DFT results

NbHf3O8 (P-4m2), under biaxial strain of +2% in the (001) plane by PW91 (remark: doubtful: the average over energy may be far from the value at the Fermi level itself, and can even change the other way) => mean density of states in a window of roughly ±0.4 eV centred on E_F 0.253 states/eV per atom